Simulation summary

crystal	system	theory	remark	initial-state O 1s binding-energy shift (relative to its element's mean in the defect-free film) [eV]	initial-state O 1s binding-energy shift (relative to the same atom without the defect) [eV]
amorphous oxide with a metal composition of In:Ga:Zn = 3:2:1	O atom (bonded to 3 In and 1 Ga; to 3 In without the defect; 3.94 Å from the defect) at an O vacancy (charge +2; the missing O was bonded to 1 In and 2 Ga; nearest metals In at 2.3 Å, Ga at 2.3 Å, Ga at 2.4 Å, In at 2.9 Å and In at 3.4 Å)	r2SCAN	not checked against measurements; a learned potential made the glass; includes a lasting rearrangement of the glass; without the cell's charged background, about 0.2 eV higher per unit of positive charge; with the core hole its sign may differ	0.69	0.75
gallium zinc oxide (amorphous, 2 Ga per 1 Zn)	O atom (bonded to 2 Ga and 1 Zn; 3.68 Å from the defect) at interstitial H (charge -1; as H on metal; nearest metals Zn at 1.6 Å, Ga at 1.9 Å, Ga at 2.9 Å, Ga at 2.9 Å and Ga at 3.0 Å)	r2SCAN	not checked against measurements; a learned potential made the glass; usually not the lowest form at this charge; without the cell's charged background, about 0.2 eV higher per unit of positive charge; with the core hole its sign may differ	-0.38	-0.08
low-density a-InGaZnO₄ (ρ = 4.75 g/cm³)	O atom (bonded to 2 Ga and 1 Zn; 2.86 Å from the defect) at an O vacancy (charge +2; the missing O was bonded to 2 In and 1 Ga; nearest metals Ga at 2.1 Å, In at 2.3 Å, In at 3.2 Å, In at 3.2 Å and Zn at 4.0 Å)	r2SCAN	not checked against measurements; a learned potential made the glass; includes a lasting rearrangement of the glass; without the cell's charged background, about 0.2 eV higher per unit of positive charge; with the core hole its sign may differ	0.16	0.13
gallium zinc oxide (amorphous, 1 Ga per 5 Zn)	O atom (bonded to 4 Zn; 3.70 Å from the defect) at an O vacancy holding two H (charge +2; as one H on metal and a hydroxyl; the missing O was bonded to 1 Ga and 3 Zn; nearest metals Ga at 1.7 Å, Zn at 2.1 Å, Zn at 2.1 Å, Zn at 2.3 Å and Zn at 3.4 Å)	r2SCAN	not checked against measurements; a learned potential made the glass; without the cell's charged background, about 0.2 eV higher per unit of positive charge; with the core hole its sign may differ	0.43	0.14
amorphous oxide with a metal composition of In:Ga:Zn = 1:4:1	O atom (bonded to 3 Ga; 3.35 Å from the defect) at an O vacancy holding one H (charge +1; as H on metal; the missing O was bonded to 1 In and 2 Ga; nearest metals Ga at 2.1 Å, In at 2.5 Å, Ga at 2.6 Å, Ga at 3.2 Å and Ga at 3.4 Å)	r2SCAN	not checked against measurements; a learned potential made the glass; without the cell's charged background, about 0.2 eV higher per unit of positive charge; with the core hole its sign may differ	-0.32	0.10
indium zinc oxide (amorphous, 5 In per 1 Zn)	O atom (bonded to 4 In; to 3 In without the defect; 2.79 Å from the defect) at interstitial H (charge -1; as H on metal; nearest metals In at 1.9 Å, In at 2.0 Å, Zn at 2.7 Å, In at 3.2 Å and In at 3.4 Å)	r2SCAN	not checked against measurements; a learned potential made the glass; usually not the lowest form at this charge; without the cell's charged background, about 0.2 eV higher per unit of positive charge; with the core hole its sign may differ	-0.06	0.11
amorphous In-Zn oxide (In:Zn = 1:5)	O atom (bonded to 1 In and 3 Zn; 3.23 Å from the defect) at an O vacancy (charge 0; the missing O was bonded to 4 Zn; nearest metals Zn at 1.6 Å, Zn at 1.8 Å, Zn at 1.8 Å, Zn at 2.2 Å and Zn at 2.7 Å)	r2SCAN	not checked against measurements; a learned potential made the glass; it may ionize in a larger cell; with the core hole its sign may differ	0.04	-0.01
gallium zinc oxide (amorphous, 5 Ga per 1 Zn)	O atom (bonded to 3 Ga; 2.81 Å from the defect) at an O vacancy with one H 2.2 Å away (charge -1; as H on metal; the missing O was bonded to 2 Ga and 1 Zn; the metals nearest to the vacant site are Ga at 1.4 Å, Ga at 1.6 Å, Zn at 2.4 Å, Ga at 2.7 Å and Zn at 3.1 Å)	r2SCAN	not checked against measurements; a learned potential made the glass; metals trap two of the electrons; without the cell's charged background, about 0.2 eV higher per unit of positive charge; with the core hole its sign may differ	0.04	-0.19